| crystal | symmetry | functional | energy relative to the composition-weighted average of ZrAl3 and HfAl3 in their I4/mmm forms [meV/atom] |
|---|---|---|---|
| HfZrAl6 | Cmcm | r²SCAN | 0.393 |